Simulation summary

[GGA-PBEsol] zirconium telluride Zr2Te3 (R-3, no. 148), +0.5% uniaxial strain along [0001]: average transverse strain = -0.170 %
[GGA-PBEsol] europium manganese cobalt arsenide EuMnCoAs2 (I-4m2, no. 119), +1.2% uniaxial strain along [110]: average transverse strain = -0.431 %
[PBE+D3(BJ)] NbWS2Se2 (P-6m2, no. 187), +3% uniaxial strain along [0001]: average transverse strain = -0.123 %
[GGA-PBE] B2NAs (P-4m2, no. 115), -1.5% uniaxial strain along [001]: average transverse strain = 0.330 %
[GGA-PBEsol] ordered Mg0.25Cd0.5Zn0.25S (P3m1, no. 156), +0.8% uniaxial strain along [11-20]: average transverse strain = -0.279 %
[GGA-PBEsol] ordered InGa0.5Al0.5O3 (R3, no. 146), +2% uniaxial strain along [0001]: average transverse strain = -0.385 %
[rev-vdW-DF2] h-BN (P63/mmc), -3% uniaxial strain along [1-100]: average transverse strain = 0.252 %
[GGA-PBEsol] Fe2PtNi intermetallic (P4mm, no. 99), +3% uniaxial strain along [001]: average transverse strain = -0.920 %
[GGA-PBE] B3NP2 (P3m1), -0.75% uniaxial strain along [11-20]: average transverse strain = 0.167 %
[PBE+D3(BJ)] ordered MoSSe0.5Te0.5 (P3m1, no. 156), -2% uniaxial strain along [11-20]: average transverse strain = 0.350 %
[GGA-PBEsol] aluminum scandium gallium nitride AlSc2Ga3N6 (P3m1, no. 156), -2% uniaxial strain along [0001]: average transverse strain = 0.360 %
[GGA-PBEsol] Cu2ZnSnS4 (CZTS) (I-4, no. 82), -0.75% uniaxial strain along [001]: average transverse strain = 0.296 %
[r²SCAN] W5Mo2N7 (P-6m2), +2% uniaxial strain along [0001]: average transverse strain = -0.564 %
[LDA] β-Zr2N2S, +1.5% uniaxial strain along [1-100]: average transverse strain = -0.497 %
[GGA-PBEsol] lead iron tin oxide PbFe2SnO6 (R3, no. 146), -1.6% uniaxial strain along [0001]: average transverse strain = 0.381 %
[GGA-PBE] LiAg2 (P-62m), -2.4% uniaxial strain along [1-100]: average transverse strain = 0.766 %